Crystal; Case; Method; Remark; Total spin moment in charge state -1 [Bohr magnetons]; max. Hirshfeld spin per atom (Si, q = -1) [Bohr magnetons]
regular Si-Si bond near the interface of SiO₂ on Si(001) after nitridation of the SiO₂, with 2 Cl atoms added; Si side of interface 1, d = 1.2 Å; HSE06; one site in one model; 1; 0.15